{"compound": "LiBaUTe3", "space_group": "Cmcm", "method": "HSE06", "calculated band gap [eV]": 0.23}
{"compound": "Fe2Pt9Ga", "space_group": "P4/mmm", "method": "r2SCAN + SOC", "Fe orbital magnetic moment (spin quantization axis along c) [μ_B]": 0.040, "mL(Fe) with spins along the a direction [μ_B]": 0.050}
{"compound": "tetragonal AgIn5Se8(001)/tetragonal Pb2ZrTiO6(110) [perovskite (100)] junction", "method": "r2SCAN+rVV10", "potential step due to the interface dipole [eV]": -0.34}
{"compound": "Ba5V5O14", "space_group": "C2/m", "method": "r2SCAN+U shifted to the HSE06 gap", "refractive index at 589 nm": 0.97, "Δn(589 nm)": 0.779}
{"compound": "MnNiGe", "space_group": "P4/nmm", "method": "r2SCAN + SOC", "anisotropy constant K [MJ/m³]": -0.11, "E_MCA [meV per magnetic atom]": -0.029}
{"compound": "Au2MnIn", "space_group": "P2/m", "method": "r2SCAN + SOC", "anisotropy constant K [MJ/m³]": 0.036, "E_MCA [meV per magnetic atom]": 0.017}
{"compound": "Cu6AuSi", "space_group": "P-6m2", "method": "r2SCAN", "main component Vzz of the EFG tensor at Au [×10²¹ V/m²]": -0.16, "(Vxx − Vyy)/Vzz at the Au site": 0.00, "Au quadrupolar coupling magnitude [MHz]": 2.07, "highest Au NQR frequency [MHz]": 1.03}
{"compound": "perovskite KMgH3(100)/orthorhombic LaYO3(100) junction", "method": "r2SCAN+rVV10", "interfacial work of separation [J m⁻²]": 1.27, "minimum interfacial distance [Å]": 1.96, "potential step due to the interface dipole [eV]": 0.03}
{"compound": "Pt2CrAl", "space_group": "I4/mmm", "method": "r2SCAN + SOC", "Cr orbital magnetic moment (spin quantization axis along c) [μ_B]": 0.050, "Al orbital magnetic moment (spin quantization axis along c) [μ_B]": -0.005, "mL(Cr) with spins along the a direction [μ_B]": 0.016, "mL(Al) with spins along the a direction [μ_B]": -0.001}
{"compound": "beta-indium monoselenide", "space_group": "P63/mmc", "system": "electrons in the conduction band", "method": "HSE06 + SOC", "thermopower at 300 K for a doping level of 1e+20 cm⁻³ [μV/K]": -23}
{"compound": "Ca3WO6 (tricalcium tungstate)", "space_group": "R-3", "system": "tungsten vacancy defect, lattice site 3a (0 0 0), growth environment most favourable for its incorporation", "method": "r2SCAN with HSE06 band edges", "defect formation energy at the valence band maximum (q = -2) [eV]": 13.21, "defect formation energy at the valence band maximum (q = -4) [eV]": 19.34}
{"compound": "Ba2Pt2Ga", "space_group": "C2/c", "method": "r2SCAN", "main component Vzz of the EFG tensor at Pt [×10²¹ V/m²]": 33.3, "(Vxx − Vyy)/Vzz at the Pt site": 0.51}